- wurtzite gallium nitride in P6_3mc, magnesium-calcium pair (Mg_Ga–Ca_Ga), charge 0, spin 1, about C1 symmetry, nucleus: Ga with 4 N at 1.92 to 1.95 Å, 1.93 Å from the atom with the most spin: PBEsol on HSE06 geometries (remark: the isotropic part lacks core polarization) isotropic hf interaction constant a of ⁶⁹Ga -37.9 MHz, ⁶⁹Ga anisotropic hyperfine parameter b (A∥ = a + 2b) 1.09 MHz
- β-Ga2O3 in C2/m, Hf on Ga's site next to interstitial O, charge 0, spin 1/2, on the Ga site with 6 O at a mean 2.00 Å, about C1 symmetry, nucleus: Ga with 4 O at 1.83 to 1.89 Å, 2.37 Å from the atom with the most spin: r²SCAN on HSE06 geometries (remark: this charge is never the stable one; the isotropic part lacks core polarization; in a test radical the isotropic part was over 25% off the all-electron value) isotropic hf interaction constant a of ⁶⁹Ga -40.6 MHz, ⁶⁹Ga anisotropic hyperfine parameter b (A∥ = a + 2b) -1.07 MHz